formula; space group; functional; elastic Debye temperature [K]
AlGa2LuO6; R3, no. 146; PBE; 508.1